Simulation summary

We ran r2SCAN on V<sub>6</sub>IrSb (#200) and found that its unscreened Drude plasma frequency ħω_p is 2.49 eV, its lowest plasmon energy is 19.22 eV, its Q<sub>LSP</sub> (−ε′/ε″) at 633 nm is 0.08, its solar absorptance of an opaque sample is 35 %, its visible light transmittance of a 10 nm film is 12 % and its mean imaginary part of the interband dielectric function from 800 to 2500 nm is 54.
We ran r2SCAN on LaAg<sub>2</sub>In<sub>2</sub> (#139) and found that its unscreened Drude plasma frequency ħω_p is 5.16 eV, its lowest principal unscreened plasma frequency is 4.75 eV, its lowest plasmon energy is 10.60 eV, its Q<sub>LSP</sub> (−ε′/ε″) at 633 nm is 0.44, its solar absorptance of an opaque sample is 40 % and its visible light transmittance of a 10 nm film is 41 %.
We ran r2SCAN on Sr2PtAu (P4/mmm) and found that its unscreened Drude plasma frequency ħω_p is 4.98 eV, its lowest principal unscreened plasma frequency is 4.86 eV, its lowest plasmon energy is 10.14 eV, its solar absorptance of an opaque sample is 46 %, its visible light transmittance of a 10 nm film is 33 % and its hyperbolic bandwidth is 0.00 eV.
We ran r2SCAN on NiPdCu6 (P4/mmm) and found that its unscreened Drude plasma frequency ħω_p is 6.42 eV, its Q<sub>LSP</sub> (−ε′/ε″) at 633 nm is 0.60, its solar absorptance of an opaque sample is 32 %, its visible light transmittance of a 10 nm film is 27 %, its hyperbolic bandwidth is 0.00 eV and its mean imaginary part of the interband dielectric function from 800 to 2500 nm is 28.
We ran r2SCAN on Sc<sub>2</sub>ZrAuN (#123) and found that its unscreened Drude plasma frequency ħω_p is 2.89 eV, its lowest principal unscreened plasma frequency is 2.82 eV, its lowest plasmon energy is 13.08 eV, its solar absorptance of an opaque sample is 53 %, its visible light transmittance of a 10 nm film is 23 % and its hyperbolic bandwidth is 0.00 eV.
When La<sub>8</sub>Mg (#139) is calculated with r2SCAN, the unscreened Drude plasma frequency ħω_p is 3.21 eV, the lowest principal unscreened plasma frequency is 2.97 eV, the lowest plasmon energy is 9.43 eV, the Q<sub>LSP</sub> (−ε′/ε″) at 633 nm is 0.84, the solar absorptance of an opaque sample is 26 % and the visible light transmittance of a 10 nm film is 21 %.
When SrZn<sub>3</sub>Sn<sub>2</sub> (#12) is calculated with r2SCAN, the unscreened Drude plasma frequency ħω_p is 2.65 eV, the lowest principal unscreened plasma frequency is 1.91 eV, the lowest plasmon energy is 11.94 eV, the solar absorptance of an opaque sample is 42 %, the visible light transmittance of a 10 nm film is 15 % and the hyperbolic bandwidth is 0.00 eV.
We ran r2SCAN on Ca<sub>2</sub>PdCu<sub>3</sub>Ge<sub>4</sub> (#115) and found that its unscreened Drude plasma frequency ħω_p is 5.65 eV, its lowest principal unscreened plasma frequency is 4.34 eV, its lowest plasmon energy is 14.67 eV, its Q<sub>LSP</sub> (−ε′/ε″) at 633 nm is 1.3, its solar absorptance of an opaque sample is 31 % and its visible light transmittance of a 10 nm film is 44 %.
We ran r2SCAN on SrTiPt2Al (I-4m2) and found that its unscreened Drude plasma frequency ħω_p is 3.02 eV, its lowest principal unscreened plasma frequency is 2.19 eV, its lowest plasmon energy is 10.83 eV, its solar absorptance of an opaque sample is 48 %, its visible light transmittance of a 10 nm film is 25 % and its hyperbolic bandwidth is 0.00 eV.
When Hf<sub>2</sub>Pt<sub>3</sub>Zn (#99) is calculated with r2SCAN, the unscreened Drude plasma frequency ħω_p is 4.03 eV, the lowest principal unscreened plasma frequency is 2.90 eV, the lowest plasmon energy is 13.71 eV, the solar absorptance of an opaque sample is 54 %, the visible light transmittance of a 10 nm film is 27 % and the hyperbolic bandwidth is 0.00 eV.
When FeCoGaGe (#216) is calculated with r2SCAN, the unscreened Drude plasma frequency ħω_p is 3.80 eV, the lowest plasmon energy is 20.15 eV, the Q<sub>LSP</sub> (−ε′/ε″) at 633 nm is 0.12, the solar absorptance of an opaque sample is 46 %, the visible light transmittance of a 10 nm film is 28 % and the mean imaginary part of the interband dielectric function from 800 to 2500 nm is 30.
We ran r2SCAN on PdPtZn (#8) and found that its unscreened Drude plasma frequency ħω_p is 5.73 eV, its lowest principal unscreened plasma frequency is 5.04 eV, its Q<sub>LSP</sub> (−ε′/ε″) at 633 nm is 0.52, its solar absorptance of an opaque sample is 32 %, its visible light transmittance of a 10 nm film is 27 % and its hyperbolic bandwidth is 0.00 eV.